Q: What does v2-sregTM give for Ni$_2$Fe$_3$Y (P6/mmm, no. 191)?
A: The net magnetization is 1.29 μ_B/atom.

Task: estimate the PBEsol result for IrCo5Ag2 (Amm2).
Answer: net magnetization 1.22 μ_B/atom

Q: What does PBEsol give for Co$_3$W (P4/mmm, no. 123)?
A: The net magnetization is 0.88 μ_B/atom.

Q: What does r2SCAN give for MnPt2Zn (R-3m)?
A: The net magnetization is 0.00 μ_B/atom.

Q: What does r2SCAN give for TaNiCo$_8$Nb$_2$ (P3m1, no. 156)?
A: The net magnetization is 0.87 μ_B/atom.

Q: What does HSE06 give for Ce$_4$Ba$_3$O$_9$ (R3, no. 146)?
A: The net magnetization is 0.25 μ_B/atom.

Task: estimate the PBEsol result for NiPdPtCr (P2/m, no. 10) (+1.6% biaxial strain in the (010) plane).
Answer: net magnetization 0.00 μ_B/atom

Q: What does MVS give for CrIr3 (P63/mmc) (+1.5% uniaxial strain along [0001])?
A: The net magnetization is 0.30 μ_B/atom.

Q: What does LDA give for Heusler SnMnCu$_2$ (spins tetrahedral)?
A: The net magnetization is 0.00 μ_B/atom.
Measurements on SnMnCu2 (Fm-3m) find a saturation moment per atom of 1.02 μB.

Task: estimate the r2SCAN+rVV10 result for Al$_2$PtRh$_2$IrMn$_2$ (P-4m2, no. 115) (P-4m2 order with 67% unlike pairs).
Answer: net magnetization 1.14 μ_B/atom

Task: estimate the r2SCAN result for MnCaF$_6$ (Fm-3m, no. 225).
Answer: net magnetization 0.38 μ_B/atom

Q: What does PBEsol give for Cu$_7$Fe (Fm-3m, no. 225) (remark: not the ground state)?
A: The net magnetization is 0.31 μ_B/atom.